Calculated properties

| Crystal | Space group | experiment | Functional | Remark | Result |
|---|---|---|---|---|---|
| PuBr3-type neodymium bromide | - | density = 5.35 g/cm³ (given as specific gravity) | r2SCAN+rVV10 | 4f levels left out | energy above the convex hull 0.0 meV/atom; mass density 5.35 g/cm³ |
| Cu₂GaInSe₂Te₂ | C2 | - | r2SCAN+rVV10 | - | energy above the convex hull 34 meV/atom; cohesive energy of the solid 3.46 eV per atom; mass density 5.89 g/cm³; spin-orbit-corrected formation energy per atom -0.408 eV per atom |
| monoclinic LiO₂Y | - | LiO2Y (phase not stated): density = 4.12 g/cm³ | r2SCAN meta-GGA | - | energy above the convex hull 15 meV/atom; cohesive energy of the solid 6.00 eV per atom; mass density 4.10 g/cm³ |